DFT results

GGA-PBEsol predicts that BaSrHf2O6 (R3m) has a cell volume per atom of 14.0 Å3/atom.